First-principles data

According to r²SCAN+rVV10, the reaction GaCl3(g) → GaCl2* + Cl* (dissociative adsorption; GaCl2 goes to the P atom and Cl to the In atom) at two bonded surface atoms (bare In and bare P) on InP(110) clean surface (1.47 nm² cell) has a TS distance between the Ga and P atoms that become bonded of 2.24 Å, a TS distance between the Cl and In atoms that become bonded of 2.41 Å, a d(Ga–Cl) at the TS (bond cleaved) of 3.48 Å and a lower bound on the imaginary frequency of the transition state of 51 1/cm.